chlorinated monoclinic HfO2(-111) with 2.3 terminal and 6.9 bridging Cl per nm², recoil ejection of O from the surface, kick 50° from the outward normal at a random open azimuth to the O atom with 3 O-Hf bonds to the surface, 2.20 Å below the highest atom, 1.31 nm² cell at 0 K by PBEsol on r2SCAN geometries (remark: not checked against measurements) → neutral O removal energy at frozen geometry 9.50 eV
silicon (100)-(2×1) with a single chlorine on each dimer atom, etch step (*Si)2SiCl2 + Br(g) → (*Si)SiBrCl2 + *Si• (Br• breaking the Si-Si back bond; once the site has reacted with 1 Cl2), surface unit cell of 1.18 nm² by r2SCAN+rVV10 (remark: includes the strain of a crowded layer) → zero-point energy contribution to the activation energy from the adsorbed state -0.01 eV
Ge, defect pair of Ga at a substitutional site and N at a substitutional site, most favourable atomic arrangement for each defect charge by hybrid DFT (HSE06) → (0/−1) CTL above the VBM 0.54 eV, pressure coefficient of the (0/-1) charge transition level with respect to the valence band edge 26 meV/GPa, ∂(E_CBM − ε(0/-1))/∂P 25 meV/GPa
WS2, recoiling S atom, 2H polytype, bonded to 3 W, 150-atom cell at 0 K, at r2SCAN+rVV10's lattice, kicked along [-0.11 -0.89 1 -0.55], 104° from pointing at a bonded neighbour, on a line that passes 1.1 Å from the S atom 4.7 Å ahead, one trajectory after a recoil of 15.7 eV by r2SCAN molecular dynamics → potential energy relative to the perfect crystal at 3.49 fs 0.66 eV, potential energy relative to the perfect crystal at 5.87 fs 1.56 eV, potential energy relative to the perfect crystal at 8.33 fs 2.60 eV, potential energy relative to the perfect crystal at 12.22 fs 4.23 eV, potential energy relative to the perfect crystal at 17.84 fs 6.18 eV, potential energy relative to the perfect crystal at 27.2 fs 7.77 eV
β-Si3N4 [#176], defect pair of a Ge atom occupying a Si lattice site and a Hf atom occupying a Si lattice site, most favourable atomic arrangement for each defect charge by hybrid DFT (HSE06) (remark: the pair may not be bound; not checked against measurements) → hydrostatic strain-induced shift in formation energy for charge state q = 0 at ΔV/V = -1.5% 392 meV, hydrostatic strain-induced shift in formation energy for charge state q = 0 at ΔV/V = +1.5% -384 meV, E_form(ε_biax = -2%) − E_form(ε_biax = 0), (001) plane, q = 0 644 meV, E_form(ε_biax = +2%) − E_form(ε_biax = 0), (001) plane, q = 0 -698 meV, change in defect formation energy at -1% strain under uniaxial stress along [100] for charge state 0, most favorable orientation 64 meV, change in defect formation energy at +1% strain under uniaxial stress along [100] for charge state 0, most favorable orientation -158 meV
amorphous phase of In-Ga-Zn-O with 5:1:6 cation stoichiometry, In atom (bonded to 5 O; to 6 O without the defect; 2.90 Å from the defect) at interstitial H (charge -1; as a hydroxyl; nearest metals Zn at 2.3 Å, Zn at 2.6 Å, In at 2.7 Å, In at 2.9 Å and In at 2.9 Å) by DFT (r2SCAN) (remark: not checked against measurements; a learned potential made the glass; it may ionize in a larger cell; metals trap two of the electrons, and in HSE06 such forms are almost never as stable as charge +1; includes a lasting rearrangement of the glass; without the cell's charged background, about 0.2 eV higher per unit of positive charge; with the core hole its sign may differ) → initial-state indium 1s core-electron binding energy minus its mean value in the film without defects -0.20 eV, In 1s BE shift (initial state only, same atom, defective minus pristine) 0.33 eV
amorphous In-Zn oxide (In:Zn = 5:1), Zn atom (bonded to 4 O; 3.96 Å from the defect) at an O vacancy holding two H (charge 0; as two H on metals; the missing O was bonded to 3 In; nearest metals In at 2.0 Å, In at 2.3 Å, In at 2.5 Å, Zn at 2.9 Å and In at 3.4 Å) by DFT (r2SCAN) (remark: not checked against measurements; a learned potential made the glass; with the core hole its sign may differ) → initial-state zinc 1s core-electron binding energy minus its mean value in the film without defects -0.48 eV, Zn 1s BE shift (initial state only, same atom, defective minus pristine) -0.03 eV
HF-covered hexagonal La2O3(0001) (5.8 HF per nm², starting from the bare surface), surface unit cell of 1.20 nm² by r2SCAN+rVV10 (remark: a rebuilt layer, which a real surface needn't reach; from a provisional projection) → back-bond strength as mean ICOHP before modification, O–La bonds that stay intact at surface O bonding to 1 added H -4.57 eV, mean ICOHP per intact O–La back bond in the modified surface, surface O carrying 1 added H -2.35 eV
α-Al2O3 [R-3c], C on O's site next to Y on Al's site, charge 0, spin 1, about C1 symmetry, nucleus: Y with 5 O at 2.06 to 2.33 Å and 1 C at 2.35 Å, part of the defect, 2.35 Å from the atom with the most spin by hybrid DFT (HSE06) (remark: the isotropic part lacks core polarization) → isotropic part of the ⁸⁹Y hyperfine tensor -31.7 MHz, ⁸⁹Y uniaxial hyperfine constant (A∥ − a_iso)/2 -4.94 MHz
gas-phase proton-transfer reaction GeCl3I + HI → GeCl2I2 + HCl by transition-state theory with Eckart tunneling on ωB97M-V//ωB97X-D3(BJ) (remark: this method missed its lab check on rates) → log10 k at 100 °C (high-pressure limit, k in cm³ molecule⁻¹ s⁻¹) -33.5, log10 k at 200 °C (high-pressure limit, k in cm³ molecule⁻¹ s⁻¹) -29.2, log10 k at 300 °C (high-pressure limit, k in cm³ molecule⁻¹ s⁻¹) -26.4, log10 k at 400 °C (high-pressure limit, k in cm³ molecule⁻¹ s⁻¹) -24.4
the third intermediate in the aqueous cleavage of the Ge-N bond of GeF3-NHGe(OH)3 (a cluster model of the oxidised surface of a nitride of Ge) by HCl, 3 further explicit waters, etchant at 1 mol/L, its parts already together, associative path; at this point: adduct by B3LYP-D4/C-PCM → Ge–N distance to the leaving group 2.044 Å
amorphous In-Zn oxide (In:Zn = 2:1), Zn atom (bonded to 4 O at 1.91 to 2.07 Å), defect-free, quenched sample 3 by DFT (r2SCAN) (remark: such values missed their lab check; a learned potential made the glass) → ⁶⁷Zn quadrupolar coupling constant C_Q -14.4 MHz, EFG asymmetry parameter η 0.46
Al/Si co-doped ZrO2 (6.25/3.12 cat.%, antipolar o-phase, Pbca) with 1.56% of its O sites vacant for charge balance, zero stress, one Zr29Al2SiO63 special quasirandom structure (SQS) by r2SCAN+rVV10 → cell volume normalized per cation site 33.12 Å³
amorphous phase of In-Ga-Zn-O with 2:1:3 cation stoichiometry, O atom (neighbours Zn at 1.90 Å (which has 4 O), Zn at 1.92 Å (5 O), In at 2.17 Å (6 O), Zn at 2.50 Å (5 O)), sample 1, generated by quenching, no defect introduced, smeared by 1 eV, energy axis anchored to the peak position measured for ZnO by LAK with a full core hole on r2SCAN geometries (remark: not checked against measurements; a learned potential made the glass) → oxygen K-edge photoabsorption cross section at peak 1 of 3 0.68 Mb, σ_peak (O K-edge, 2nd of 3 peaks) 0.78 Mb, O K-edge absorption cross section at the 3rd of 3 peaks 0.38 Mb
Ta2C [P-3m1], dissolved Li, rich limits set by the pure elements or spontaneous vacancies, ignoring other compounds by RPBE on r2SCAN geometries (remark: the same calculation in r2SCAN missed its lab check) → equilibrium activation energy for diffusion by the Ta vacancy mechanism, relative to its most stable site (Ta-rich limit) 7.68 eV, equilibrium activation energy for diffusion by the Ta vacancy mechanism, relative to its most stable site (C-rich limit) 6.69 eV
amorphous In-Ga-Zn oxide (In:Ga:Zn = 1:4:1), O atom (neighbours Ga at 1.81 Å (which has 5 O), Ga at 1.91 Å (5 O), Zn at 1.94 Å (5 O)), defect-free, quenched sample 4, 1 eV broadening, energy scale calibrated to ZnO's measured peak by r2SCAN with half a core hole (remark: not checked against measurements; a learned potential made the glass) → oxygen K-edge photoabsorption cross section at peak 1 of 3 0.79 Mb, σ_peak (O K-edge, 2nd of 3 peaks) 1.14 Mb, O K-edge absorption cross section at the 3rd of 3 peaks 1.05 Mb